Computed values

| crystal | system | theory | remark | lattice parameter a [Å] | lattice parameter c [Å] |
|---|---|---|---|---|---|
| wz-GaN:Mg,Si with 16.7% Mg and 16.7% Si as percentages of all cation sites | (0001) film, biaxial strain ε = -2%, one quasi-random cation arrangement in a Ga32Mg8Si8N48 cell | DFT-PBEsol | not checked against measurements | 3.108 | 5.194 |